Simulation summary

O-deficient site (V_O) with added H close to the a-SiO2/a-InGaZnO4 interface, at a depth of 3.1 Å in amorphous InGaZnO4 from interface 2 / HISS (remark: one site in one model; a metastable level in HSE06; the passivant doesn't stay bonded at the defect; its depth differs with its charge; the same calculation in HSE06 missed its lab check) / thermodynamic charge-state transition energy (+2/+1) measured from the valence band top of amorphous InGaZnO4 2.35 eV